ordered CsBr₀.₅I₀.₅ in P4/mmm, (110) surface, d_slab = 15.5 Å by r²SCAN+D3(BJ) => electron affinity 0.96 eV